DFT results

Tc on Ti's site in rutile TiO2 in P42/mnm (charge +1, spin 1, about C2 symmetry, nucleus: Ti with 6 O at 1.88 to 2.03 Å, 3.01 Å from the atom with the most spin, mean of 2 alike) was studied in DFT-HSE06 (remark: not checked against measurements), where its quadrupole coupling constant eQV_zz/h for titanium-47 equals -18.6 MHz and its electric field gradient asymmetry parameter equals 0.10.